First-principles data

| crystal | space group | case | theory | electron affinity [eV] |
|---|---|---|---|---|
| BaSe$_{3}$ (barium triselenide) | P$\bar{4}$2$_{1}$m | (001)-oriented surface, top layer 2 Se, then Se, from the bulk band edges | r2SCAN+rVV10 | 4.81 |
| γ-TeO2 | P212121 | (001) surface, ending in O over Te, from the bulk band edges | HSE06 | 3.54 |
| Ba$_{5}$Nb$_{2}$O$_{9}$(O$_{2}$) | C2/c | (11$\bar{1}$)-oriented surface, top layer O, then Ba$_{3}$O$_{4}$, from the bulk band edges | HSE06 | 0.07 |
| Be$_{2}$GeSiAs$_{4}$ | I$\bar{4}$ | (110)-oriented surface, top layer BeGeAs$_{2}$, then As, from the bulk band edges | r2SCAN | 4.38 |